Crystal	Space group	Case	lab value	Theory	Remark	Result
NiAs-type chromium monotelluride	-	-	band gap 0 eV (B8_1 (NiAs type), metallic, no gap)	PBEsol+SOC	-	calculated band gap 0.00 eV
tetragonal As2MoNi9	P4/mmm, #123	with the lattice vectors of MoNi9Sb2	-	GGA-PBEsol	-	density of states within about 0.4 eV of the Fermi level 1.099 states/eV per atom; spin polarisation near the Fermi level -1.76 %; largest spin moment on one atom 0.203 μB
monoclinic S3SnSr2	C2/m, #12	-	-	PBEsol+D3	doubtful: it includes the strain energy of another functional's geometry	energy relative to the Immm order 11.97 meV/atom
ZrPdAg	I4mm	-	-	rMS-RPBEl	-	density of states within about 0.2 eV of the Fermi level 0.420 states/eV per atom; mean Fermi velocity 4.906 10⁵ m/s
tetragonal Au9Fe7	I4/mmm, #139	-	-	EAM (force field)	not the ground state; doubtful: it relaxed to a cell whose proportions differ from the given one's by over 8%	bulk modulus 168 GPa
tetragonal Ca2O5Ti2	P4/mmm, #123	with the lattice vectors of Sr2Ti2O5	-	SevenNet-l3i5 (machine-learned potential)	-	bulk modulus 87 GPa
monoclinic C2Sc2Ta	C2/c, #15	-	-	AM05	-	density of states within about 0.2 eV of the Fermi level 0.432 states/eV per atom
tetragonal AlRbS2	P4_2/m, #84	-	-	HSE	-	calculated smallest direct gap 4.277 eV; median energy of the optical transitions 8.586 eV; energy relative to the Immm structure 4.49 meV/atom